At the transition-state theory on HSE06-D3(BJ)//r²SCAN+rVV10 level, the reaction O-Fe(iPr-amd)* + NH3 → O-Fe(NH2)* + HiPr-amd (co-reactant's ligand exchange; following O-H* + Fe(iPr-amd)2 → O-Fe(iPr-amd)* + HiPr-amd; the grafted Fe is bonded to one O and one OH of the surface; iPr-amd = N,N'-diisopropylacetamidinato) on low-cristobalite SiO<sub>2</sub>(101) with 4.9 single silanol groups per square nanometre (1.63 nm² cell) (remark: r2SCAN+rVV10 missed its lab check on barriers; the products lie above the transition state) shows a log10 k<sub>ads</sub>→TS (k in s⁻¹) at 400 °C of 6.7.